Simulation summary

Q: What does r²SCAN give for the (001) facet of Ca-Mn-Al compound Ca2MnAl3 (space group No. 5)?
A: The surface energy is 1.0 J m-2.

Task: estimate the r2SCAN+rVV10 result for HgAlSiSb3 (space group C2221).
Answer: ρ_calc 5.82 g/cc, energy relative to competing phases 93 meV atom⁻¹ and energy of cohesion 2.93 eV/atom

Q: What does r²SCAN give for the Fe-Al compound Fe7Al8 (space group No. 123)?
A: The largest local moment is 2.27 μB, the magnetic polarization J is 0.09 T and the unsigned degree of spin polarisation at E_F is 4 %.

Task: estimate the r²SCAN result for the iron cobalt silicide Fe3Co2Si2 (space group No. 115).
Answer: largest local moment 2.78 μB, magnetic polarization J 1.15 T, unsigned degree of spin polarisation at E_F 41 % and E(lowest non-FM order) − E(FM) 23 meV per magnetic atom